Simulation summary

* D024 Pd3Zr, r2SCAN structure: LAK + Boltzmann transport with a constant mean free path (remark: the same calculation in r2SCAN missed its lab check) apparent carrier density from the size of the mean Hall coefficient at 295 K 1.27 ×10²² cm⁻³, Hall mobility at 295 K per nm of mean free path 1.53 cm²/(V s)
* InNbS2 in #187, r2SCAN structure: r²SCAN + Boltzmann transport with a constant mean free path (remark: this method missed its lab check; the bands' parts of the mean Hall coefficient nearly cancel, so unequal scattering could change even its sign) apparent carrier density from the size of the mean Hall coefficient at 295 K 4.43 ×10²² cm⁻³, Hall mobility at 295 K per nm of mean free path 0.543 cm²/(V s)
* Mo3Si4Y2 in #14, r2SCAN structure, axes c < a < b: HSE06 + Boltzmann transport with a constant mean free path (remark: the same calculation in r2SCAN missed its lab check) apparent carrier density from the size of the mean Hall coefficient at 295 K 0.260 ×10²² cm⁻³, Hall mobility at 295 K per nm of mean free path 3.54 cm²/(V s)
* YNiGe in Pnma, r2SCAN structure, axes b < a < c: r²SCAN + Boltzmann transport with a constant mean free path (remark: this method missed its lab check) apparent carrier density from the size of the mean Hall coefficient at 295 K 2.57 ×10²² cm⁻³, Hall mobility at 295 K per nm of mean free path 1.51 cm²/(V s)
* LaNi2Si2 in #139, r2SCAN structure: HSE06 + Boltzmann transport with a constant mean free path (remark: the same calculation in r2SCAN missed its lab check) apparent carrier density from the size of the mean Hall coefficient at 295 K 22.9 ×10²² cm⁻³, Hall mobility at 295 K per nm of mean free path 0.239 cm²/(V s)
* base-centered orthorhombic (BCO) nickel titanium, r2SCAN structure, axes a < c < b: HSE06 + Boltzmann transport with a constant mean free path (remark: the same calculation in r2SCAN missed its lab check) apparent carrier density from the size of the mean Hall coefficient at 295 K 2.01 ×10²² cm⁻³, Hall mobility at 295 K per nm of mean free path 1.43 cm²/(V s)
* Al2Zr3 in #136, r2SCAN structure: LAK + Boltzmann transport with a constant mean free path (remark: the same calculation in r2SCAN missed its lab check; so anisotropic that a polycrystal's value can lie far from the mean) apparent carrier density from the size of the mean Hall coefficient at 295 K 2.58 ×10²² cm⁻³, Hall mobility at 295 K per nm of mean free path 1.43 cm²/(V s)
* As2Ni2Sr in #139, r2SCAN structure: r²SCAN + spin-orbit coupling + Boltzmann transport with a constant mean free path (remark: the same calculation in r2SCAN missed its lab check; so anisotropic that a polycrystal's value can lie far from the mean) apparent carrier density from the size of the mean Hall coefficient at 295 K 83.6 ×10²² cm⁻³, Hall mobility at 295 K per nm of mean free path 0.0620 cm²/(V s)
* NiPdP in P-62m, r2SCAN structure: r²SCAN + spin-orbit coupling + Boltzmann transport with a constant mean free path (remark: the same calculation in r2SCAN missed its lab check) apparent carrier density from the size of the mean Hall coefficient at 295 K 5.36 ×10²² cm⁻³, Hall mobility at 295 K per nm of mean free path 0.913 cm²/(V s)
* NbRh in #10, r2SCAN structure, axes b < a < c: r²SCAN + Boltzmann transport with a constant mean free path (remark: this method missed its lab check; the lattice has imaginary phonons at 295 K in one or more functionals) apparent carrier density from the size of the mean Hall coefficient at 295 K 11.0 ×10²² cm⁻³, Hall mobility at 295 K per nm of mean free path 0.730 cm²/(V s)
* SrNi3Ge2 in P63/mmc, r2SCAN structure: LAK + Boltzmann transport with a constant mean free path (remark: the same calculation in r2SCAN missed its lab check; so anisotropic that a polycrystal's value can lie far from the mean) apparent carrier density from the size of the mean Hall coefficient at 295 K 2.09 ×10²² cm⁻³, Hall mobility at 295 K per nm of mean free path 2.27 cm²/(V s)
* ScNi4Sn in F-43m, r2SCAN structure: HSE06 + Boltzmann transport with a constant mean free path (remark: the same calculation in r2SCAN missed its lab check) apparent carrier density from the size of the mean Hall coefficient at 295 K 3.84 ×10²² cm⁻³, Hall mobility at 295 K per nm of mean free path 1.12 cm²/(V s)
* NiPTa in #62, r2SCAN structure, axes b < a < c: HSE06 + Boltzmann transport with a constant mean free path (remark: the same calculation in r2SCAN missed its lab check) apparent carrier density from the size of the mean Hall coefficient at 295 K 0.368 ×10²² cm⁻³, Hall mobility at 295 K per nm of mean free path 3.66 cm²/(V s)
* Sc3Ni4Si4 in Immm, r2SCAN structure, axes a < b < c: r²SCAN + Boltzmann transport with a constant mean free path (remark: this method missed its lab check; the bands' parts of the mean Hall coefficient nearly cancel, so unequal scattering could change even its sign) apparent carrier density from the size of the mean Hall coefficient at 295 K 2.49 ×10²² cm⁻³, Hall mobility at 295 K per nm of mean free path 1.15 cm²/(V s)
* GaNi2Sc in #225, r2SCAN structure: r²SCAN + spin-orbit coupling + Boltzmann transport with a constant mean free path (remark: the same calculation in r2SCAN missed its lab check) apparent carrier density from the size of the mean Hall coefficient at 295 K 5.64 ×10²² cm⁻³, Hall mobility at 295 K per nm of mean free path 1.26 cm²/(V s)
* BaPb3 in #166, r2SCAN structure: r²SCAN + spin-orbit coupling + Boltzmann transport with a constant mean free path (remark: the same calculation in r2SCAN missed its lab check; so anisotropic that a polycrystal's value can lie far from the mean) apparent carrier density from the size of the mean Hall coefficient at 295 K 1.32 ×10²² cm⁻³, Hall mobility at 295 K per nm of mean free path 1.46 cm²/(V s)
* GeNi2Sr in #194, r2SCAN structure: HSE06 + Boltzmann transport with a constant mean free path (remark: the same calculation in r2SCAN missed its lab check; so anisotropic that a polycrystal's value can lie far from the mean) apparent carrier density from the size of the mean Hall coefficient at 295 K 8.59 ×10²² cm⁻³, Hall mobility at 295 K per nm of mean free path 0.676 cm²/(V s)
* LaIr3 in R-3m, r2SCAN structure: r²SCAN + spin-orbit coupling + Boltzmann transport with a constant mean free path (remark: the same calculation in r2SCAN missed its lab check) apparent carrier density from the size of the mean Hall coefficient at 295 K 5.67 ×10²² cm⁻³, Hall mobility at 295 K per nm of mean free path 0.480 cm²/(V s)
* copper ditelluride in #205, r2SCAN structure: LAK + Boltzmann transport with a constant mean free path (remark: the same calculation in r2SCAN missed its lab check) apparent carrier density from the size of the mean Hall coefficient at 295 K 4.85 ×10²² cm⁻³, Hall mobility at 295 K per nm of mean free path 0.646 cm²/(V s)
* GaRhZr in #189, r2SCAN structure: LAK + Boltzmann transport with a constant mean free path (remark: the same calculation in r2SCAN missed its lab check; so anisotropic that a polycrystal's value can lie far from the mean) apparent carrier density from the size of the mean Hall coefficient at 295 K 4.67 ×10²² cm⁻³, Hall mobility at 295 K per nm of mean free path 0.740 cm²/(V s)
* Al2La5Ru3 in #199, r2SCAN structure: PBEsol + Boltzmann transport with a constant mean free path (remark: the same calculation in r2SCAN missed its lab check) apparent carrier density from the size of the mean Hall coefficient at 295 K 1.51 ×10²² cm⁻³, Hall mobility at 295 K per nm of mean free path 1.25 cm²/(V s)
* ThCr2Si2-type Pd2Sb2Sr, r2SCAN structure: LAK + Boltzmann transport with a constant mean free path (remark: the same calculation in r2SCAN missed its lab check) apparent carrier density from the size of the mean Hall coefficient at 295 K 14.9 ×10²² cm⁻³, Hall mobility at 295 K per nm of mean free path 0.272 cm²/(V s)
* Hf6NiSb2 in #189, r2SCAN structure: LAK + Boltzmann transport with a constant mean free path (remark: the same calculation in r2SCAN missed its lab check; so anisotropic that a polycrystal's value can lie far from the mean) apparent carrier density from the size of the mean Hall coefficient at 295 K 0.315 ×10²² cm⁻³
* CdMo6Se8 in #148, r2SCAN structure: HSE06 + Boltzmann transport with a constant mean free path (remark: the same calculation in r2SCAN missed its lab check) apparent carrier density from the size of the mean Hall coefficient at 295 K 0.740 ×10²² cm⁻³, Hall mobility at 295 K per nm of mean free path 1.45 cm²/(V s)